{"formula": "an O vacancy with added H near the interface of orthorhombic Hf0.5Zr0.5O2(100) on amorphous Al2O3", "case": "0.0 Å into the amorphous Al2O3 from interface 1", "xc": "TASK", "remark": "one site in one model; a metastable level in HSE06; the passivant doesn't stay bonded at the defect; its depth differs with its charge; the same calculation in HSE06 missed its lab check", "(+3/+2) charge transition level above the VBM of orthorhombic Hf0.5Zr0.5O2 [eV]": 4.59, "(+2/+1) charge transition level above the VBM of orthorhombic Hf0.5Zr0.5O2 [eV]": 0.90}
{"formula": "interstitial O near the orthorhombic Hf0.5Zr0.5O2(100)/amorphous SiO2 interface", "case": "0.4 Å into the orthorhombic Hf0.5Zr0.5O2 from interface 1, bonded to 1 Hf + 2 O at charge +2, bonded to 1 Hf + 1 Si + 1 Zr at charge -2", "xc": "TASK", "remark": "one site in one model; the defect moves or rebonds away from this site; its depth differs with its charge; the same calculation in HSE06 missed its lab check", "(+1/0) charge transition level above the VBM of orthorhombic Hf0.5Zr0.5O2 [eV]": 0.79}